DFT results

DFT (r2SCAN) gives Nb5Se2 (I4/mmm) a crystallographic density Dx of 7.61 g/cm3, an energy relative to competing phases of 9 meV/atom, an energy of cohesion of 5.84 eV atom⁻¹ and a density of states at the Fermi level of 0.67 per eV per atom.

r²SCAN+rVV10 predicts that orthorhombic gold(I) chloride (AuCl) (Cmcm, no. 63) has a crystallographic density Dx of 8.12 g/cm3 and an energy of cohesion of 2.82 eV atom⁻¹. When AuCl (I41/amd) is measured, the density is 7.57 g/cm³ and the cohesive energy is 526 kJ/mol (heats of formation).